formula & symmetry & case & theory & remark & result \\
\hline
sapphire (aluminum(III) oxide) & - & Sc substituting for Al (ScAl), in its lowest form at each charge & HSEsol & not checked against measurements & (+1/0) defect level above the top of the valence band 0.12 eV; pressure coefficient of ε(+1/0) − EV -10 meV/GPa; d[EC − ε(+1/0)]/dP 60 meV/GPa \\
AlSb & F-43m & Ir on Al's site & G0W0@r²SCAN + r²SCAN+rVV10 relaxation energies & spin-orbit coupling matters here, and is left out; less sure for a partly filled d or f shell; a charge may not be stable; not converged with the cell's size; not checked against measurements & (+2/+1) defect level above the top of the valence band 0.17 eV \\
tetragonal SrTiO3 & I4/mcm & Tc on Ti's site, net spin 1 μB at charge +2 and 2 μB at charge +1 & DD-r²SCAN & depends on the cell's size; may include a distortion of the host itself & (+2/+1) defect level above the top of the valence band 1.54 eV; (+2/+1) defect level below the bottom of the conduction band 2.21 eV \\
an extra Ga atom in hydrogenated amorphous silicon carbonitride (SiCN:H) with 21% H & - & mean over cells' lowest sites & r²SCAN+rVV10 on r²SCAN geometries & not checked against measurements; the glass is a bond-switching model; the guest binds to a flaw of the glass in some cells; inside a band & (+3/+2) defect level above the top of the valence band -0.18 eV; (+2/+1) defect level above the top of the valence band -0.10 eV \\
monoclinic diarsenic triselenide & P2_1/c, No. 14 & Ni in an interstitial position (Ni_i) & G0W0@r²SCAN + r²SCAN+rVV10 relaxation energies & a lower state may be missing; less sure for a partly filled d or f shell; a charge may not be stable; not converged with the cell's size; not checked against measurements & (+1/0) defect level above the top of the valence band 0.84 eV \\
ferroelectric orthorhombic hafnium(IV) oxide & - & Y–C complex (YHf–CO), in its lowest form at each charge & DFT-r2SCAN & its two charges lie on unlike sites or axes; not checked against measurements & (+1/0) defect level above the top of the valence band 2.27 eV; pressure coefficient of ε(+1/0) − EV -10 meV/GPa; d[EC − ε(+1/0)]/dP 21 meV/GPa \\
magnesium aluminium oxide spinel & - & C substituting for O (CO) & DD-RSH-CAM & an unsure finite-size correction; the host's gap may be too wide & (+6/+4) defect level above the top of the valence band 2.86 eV; (+6/+4) defect level below the bottom of the conduction band 6.38 eV \\
wurtzite AlN & P63mc & Sb on N's site, net spin 1 μB at charge +5 and 0 μB at charge +4, in a metastable form at charge +4 & DFT-HSE06 & one charge is never the lowest (negative U); the spin is unsure; an unsure charge correction & (+5/+4) defect level above the top of the valence band 0.87 eV; (+5/+4) defect level below the bottom of the conduction band 4.72 eV \\
zincblende gallium monoarsenide & F-43m, No. 216 & vacancy–Se complex (VGa–SeAs), in its lowest form at each charge & DFT-r2SCAN & - & (-1/-2) defect level above the top of the valence band 0.34 eV; pressure coefficient of ε(-1/-2) − EV -2 meV/GPa; d[EC − ε(-1/-2)]/dP 113 meV/GPa \\
ceria (ceric oxide) & Fm-3m, No. 225 & missing O atom (VO), net spin 0 μB at charge +2 and 1 μB at charge +1 & DD-r²SCAN & - & (+2/+1) defect level above the top of the valence band 3.00 eV; (+2/+1) defect level below the bottom of the conduction band 0.60 eV \\
2H-MoSe2 & P63/mmc & Sr on Mo's site & DFT-HSE06 & not converged with the cell's size & acceptor ionization energy (0/-1) 0.09 eV; (0/-1) defect level below the bottom of the conduction band 1.33 eV; (-1/-2) defect level above the top of the valence band 0.99 eV; (-1/-2) defect level below the bottom of the conduction band 0.42 eV \\
CH_Se in free-standing monolayer 1T-HfSe2 & - & - & rev-vdW-DF2 & depends on the cell's size; such values missed their lab check & (+1/0) defect level above the top of the valence band -0.77 eV; donor ionization energy (+1/0) 1.34 eV; vacuum-referenced (+1/0) charge transition level -6.46 eV \\
m-zirconium(IV) oxide & - & Ga–Al complex (GaZr–AlZr), in its lowest form at each charge & DFT-HSE06 & its two charges lie on unlike sites or axes; not checked against measurements & (0/-2) defect level above the top of the valence band 1.67 eV; pressure coefficient of ε(0/-2) − EV -2 meV/GPa; d[EC − ε(0/-2)]/dP -1 meV/GPa \\
Al7BN8 & Cm, No. 8 & Ce substituting for B (CeB), an ordered alloy & DD-RSH-CAM & not converged with the cell's size; less sure for a partly filled d or f shell; the carriers may be the host's own; a charge may not be stable; not checked against measurements & (0/-2) defect level above the top of the valence band 5.33 eV; (0/-2) defect level below the bottom of the conduction band 0.57 eV \\
rutile germanium(IV) oxide & P4_2/mnm, No. 136 & Mn substituting for Ge (MnGe) & DFT-HSE06 & less sure for a partly filled d or f shell; the host's gap may be too narrow; this method missed its lab check & acceptor ionization energy (0/-1) 2.48 eV; (0/-1) defect level below the bottom of the conduction band 1.30 eV \\
amorphous Y2O3 with one added Ru atom & - & mean over cells' lowest sites & HSE06 on r²SCAN geometries & not checked against measurements; a learned potential made the glass; charge or spin leaves the guest in some cells; an electronic state is unsure & acceptor ionization energy (0/-1) 4.53 eV \\